Calculated properties

- clean Ir(111), surface Ir atom (bonded to 9 Ir, and to Br of the adsorbate; 0.1 Å above the adsorbate-free surface's top heavy atom; one of 3 alike) beside intact adsorbed SiBr4, coverage = 0.98/nm2: PBEsol ΔSCF on r²SCAN+rVV10 geometries (remark: its lab check passed, but had no case like this; at best metastable, as a reacted form is lower) Ir 4f7/2 core-level binding energy (CLBE, Fermi-level reference, aligned to one measured peak) 60.62 eV, Ir 4f7/2 relative binding energy (substrate line set to zero) -0.19 eV